When delta′-NNb (pressure: 8 GPa) is calculated with PW91, the density of electronic states g(E) within roughly 0.2 eV on either side of the Fermi level is 0.193 states/eV per atom and the average band velocity magnitude at EF is 4.862 10⁵ m/s.

We ran AM05 on CRuTi2 (space group P6_3/mmc) and found that its density of electronic states g(E) within roughly 0.2 eV on either side of the Fermi level is 0.685 states/eV per atom.

We ran PBE on CHf2N2Zr (space group P3m1) and found that its density of electronic states g(E) within roughly 0.2 eV on either side of the Fermi level is 0.266 states/eV per atom.

When rock-salt LaSe (space group Fm-3m) is calculated with PBEsol, the density of electronic states g(E) within roughly 0.2 eV on either side of the Fermi level is 0.599 states/eV per atom, the average band velocity magnitude at EF is 6.818 10⁵ m/s, the unscreened plasma energy averaged over polarisation directions is 5.494 eV and the direction-averaged ρλ is 11.75 10⁻¹⁶ Ω m².